Calculated properties

Task: estimate the r2SCAN+rVV10 result for a polar o-phase (Pca21) HfO$_2$ (101) film with 8 layers of metal ions and vacuum on both sides ([001] polar axis, chlorine replacing oxygen 2 for 1, 1 O replaced per 36 Å² on each face, face polarity from the unrelaxed cut) (remark: not checked against measurements).
Answer: bulk energy of the parent phase with respect to monoclinic P21/c bulk 44.8 meV per cation